Computed values

compound; space group; system; theory; HSE06 bandgap used in the calculation [eV]
rhombohedral InZnAsS; R3m; temperature: 600, bands: hse06, carriers: holes, doping: 19; r²SCAN's bands fitted to HSE06's (without spin-orbit coupling); 0.90
SbSiTe3; R-3; temperature: 600, bands: hse06, carriers: electrons, doping: 19; r²SCAN's bands fitted to HSE06's (without spin-orbit coupling); 0.92
chalcopyrite SnBeAs2; -; temperature: 900, bands: hse06, carriers: holes, doping: 19; r²SCAN's bands fitted to HSE06's (without spin-orbit coupling); 1.26
tetragonal bismuth gallium selenide BiGa2Se4; P4/nnc; temperature: 900, bands: hse06, carriers: electrons, doping: 19; r²SCAN's bands fitted to HSE06's (without spin-orbit coupling); 2.65
tetragonal ordered CdGe0.5Si0.5P2; I-4; temperature: 600, bands: hse06, carriers: holes, doping: 19; r²SCAN's bands fitted to HSE06's (without spin-orbit coupling); 2.08
monoclinic Sn2SiTe6; C2/c; temperature: 600, bands: hse06, carriers: holes, doping: 19; r²SCAN's bands fitted to HSE06's (without spin-orbit coupling); 1.17
cubic Sn2K2O3; -; temperature: 900, bands: hse06, carriers: electrons, doping: 19; r²SCAN's bands fitted to HSE06's (without spin-orbit coupling); 1.75
Ca2AsBr; R-3m; temperature: 900, bands: hse06, carriers: holes, doping: 19; r²SCAN's bands fitted to HSE06's (without spin-orbit coupling); 2.13
rhombohedral barium molybdenum oxide Ba3Mo2O9; R-3c; temperature: 900, bands: hse06, carriers: electrons, doping: 19; r²SCAN's bands fitted to HSE06's (without spin-orbit coupling); 4.21
orthorhombic mercury zinc sulfide Hg2ZnS3; Cmc2_1; temperature: 300, bands: hse06, carriers: electrons, doping: 18; r²SCAN's bands fitted to HSE06's (without spin-orbit coupling); 1.26
orthorhombic potassium lithium oxide KLiO; Cmce; temperature: 300, bands: hse06, carriers: electrons, doping: 19; r²SCAN's bands fitted to HSE06's (without spin-orbit coupling); 4.13